Computed values

We ran rev-vdW-DF2 on bromine on the sulfur site in BSF (P2₁/m, monoclinic) (1 out of 16) (remark: doubtful: it includes the strain energy of another functional's geometry) and found that its ΔE_sub is 2.13 eV.

When ordered Sb₂S₀.₅Te₂.₅ (Cm, monoclinic) is calculated with HSE06+D3, the average volume per atom is 31.2 Å3/atom.

We ran MACE-MPA-0 (machine-learned potential) on the (0001) surface of Pt3Pd (P63/mmc) (4.6 Å film) and found that its surface energy σ is 1.39 J m-2.

We ran r2SCAN on a neutral tin-site vacancy (site 1 of 2) in Pt₁₂GaSn₃ (P4/mmm, tetragonal) (32-atom host supercell) and found that its mean outward displacement of first-shell atoms from the defect site is -0.056 Å and its maximum host-atom displacement Δr_max is 0.138 Å.

When CaZn2GaAl (Imm2) is calculated with mBEEF (remark: doubtful: it includes the strain energy of another functional's geometry), the heat of formation is -0.36 eV/atom.

We ran PBEsol+DMFT on RhNiP (101̄0) (P6̄2m, hexagonal) (5.1 Å thick) and found that its maximum long-time d-shell magnetic moment in the paramagnetic phase is 0.090 Bohr magnetons, its largest equal-time local magnetic moment of any d shell is 1.188 Bohr magnetons and its m*/m_band is 1.230.

We ran vdW-DF on MoMnIrSi (F4̄3m, cubic) (remark: doubtful) and found that its magnetization M is 0.53 μB per atom.

When a 2D sheet of Hf₂ZrTaS₈ (C2/m, monoclinic) (2L) is calculated with HSE06+D3(BJ), the average DOS within approximately ±0.2 eV of the Fermi level is 0.354 states/eV per atom.